rev-vdW-DF2 gives Ag₄Bi₃SbO₄S₄ (I4mm, tetragonal) a formation energy from the elements of -0.7 eV per atom.

DFT-HSE06 predicts that In₆As₅Sb (P4̄m2, tetragonal) has a formation energy from the elements of -0.3 eV per atom.